Computed values

Ca3Al2Sb4 [Pnnm] was studied in r2SCAN+rVV10, where its shear modulus G equals 27.3 GPa, its Young's modulus E equals 67.8 GPa, its ν equals 0.24, its crystallographic density Dx equals 4.22 g/cm^3, its K equals 42.3 GPa and its elastic anisotropy (universal index) equals 0.42.
Ag2Ga2Bi [I4/mmm] was studied in DFT (r2SCAN), where its shear modulus G equals 14.6 GPa, its Young's modulus E equals 40.9 GPa, its ν equals 0.40, its crystallographic density Dx equals 9.08 g/cm^3, its K equals 70.5 GPa and its elastic anisotropy (universal index) equals 3.2.